Simulation summary

With PBE0-D3(BJ)//ωB97X-D3(BJ), we obtain for the reaction SiHBr(g) → SiH(g) + Br(g) (remark: not checked against measurements) a bond dissociation energy at 0 K of 3.75 eV.
With PBE0-D3(BJ)//ωB97X-D3(BJ), we obtain for the gas-phase dissociation MeSO3H → CH3SO2 + OH (parent molecule: methanesulfonic acid) (remark: not checked against measurements) a bond dissociation energy at 0 K of 3.63 eV.
Calculations on the gas-phase dissociation Ti(vinyl)Cl3 → TiCl3 + C2H3 with r2SCAN-D4//ωB97X-D3(BJ) (remark: not checked against measurements) yield a bond dissociation energy at 0 K of 2.62 eV.
Calculations on the gas-phase dissociation Mo(NtBu)(NMe2) → Mo(NMe2) + NtBu with PBE0-D3(BJ)//ωB97X-D3(BJ) (remark: not checked against measurements) yield a bond dissociation energy at 0 K of 4.56 eV.
Calculations on the gas-phase dissociation PO2Cl → POCl + O with B2GP-PLYP-D3(BJ)//ωB97X-D3(BJ) (remark: not checked against measurements) yield a bond dissociation energy at 0 K of 4.81 eV.
Calculations on the reaction HCOF(g) → HCO(g) + F(g) with ωB97M-V//ωB97X-D3(BJ) (remark: not checked against measurements) yield a bond dissociation energy at 0 K of 5.16 eV.
With ωB97M-V//ωB97X-D3(BJ), we obtain for the gas-phase dissociation ZrCl(NMe2) → Zr(NMe2) + Cl (remark: not checked against measurements; a ground state's spin is unsure) a bond dissociation energy at 0 K of 5.17 eV.
With ωB97M-V//ωB97X-D3(BJ), we obtain for the gas-phase dissociation Si(iPr)F2 → SiF2 + iPr (remark: not checked against measurements) a bond dissociation energy at 0 K of 1.30 eV.
Calculations on the gas-phase dissociation GeI → Ge + I with CCSD(T)//ωB97X-D3(BJ) (remark: not checked against measurements; an atom's spin-orbit lowering may be too small) yield a bond dissociation energy at 0 K of 2.77 eV.
Calculations on the gas-phase dissociation EtC≡CEt → CH3CH2CC + C2H5 (parent molecule: 3-hexyne) with B2GP-PLYP-D3(BJ)//ωB97X-D3(BJ) (remark: not checked against measurements) yield a bond dissociation energy at 0 K of 5.34 eV.
With r2SCAN-D4//ωB97X-D3(BJ), we obtain for the reaction NbCl₄(NCO)(g) → NbCl₃(NCO)(g) + Cl(g) (remark: not checked against measurements) a bond dissociation energy at 0 K of 3.24 eV.
Calculations on the loss of OAc from Ir(OAc)₂ to give Ir(OAc) in the gas phase with PBE0-D3(BJ)//ωB97X-D3(BJ) (remark: not checked against measurements; a ground state's spin is unsure) yield a bond dissociation energy at 0 K of 4.96 eV.